Computed values

HSE03+SOC run on TiIrPt(10-10) slab in P6_3/mmc, 11.3 Å slab (remark: doubtful: it includes the strain energy of another functional's geometry) finished: surface formation energy = 2.15 J m-2
r2SCAN+SOC run on TaMo5(11-20) slab in P-3m1, 6.7 Å slab (remark: doubtful: it includes the strain energy of another functional's geometry) finished: surface formation energy = 3.14 J m-2
r2SCAN run on In4GaP3As2 in Imm2, (100) surface, 4.1 Å film finished: surface formation energy = 0.53 J m-2
rSCAN run on orthorhombic FeS2(100) slab, 8.8 Å slab (remark: doubtful: it includes the strain energy of another functional's geometry) finished: surface formation energy = 2.05 J m-2